{"formula": "rhombohedral NiCuO6", "sg": "R-3", "case": "at the lattice parameters of NiCuF6", "xc": "DFT-r2SCAN", "computed E_gap [eV]": 0.00}
{"formula": "Cd2InSbO6", "sg": "R3", "case": "+2.25% uniaxial strain along [0001], other dimensions held", "xc": "sX-LDA", "computed E_gap [eV]": 2.07}
{"formula": "monoclinic Au2N2C2SO", "sg": "Pm", "case": "at the lattice parameters of Ag2N2C2SO", "xc": "HSE06+D3(BJ)", "computed E_gap [eV]": 2.84}
{"formula": "cubic Cu4P6N12O", "sg": "I-43m", "xc": "MN15-L", "computed E_gap [eV]": 0.00}